DFT results

crystal, theory, remark, work of separation [J m-2]
hexagonal Co(0001)/cubic CdS(110) interface, r2SCAN+rVV10, this method failed a lab check: work of separation, 1.55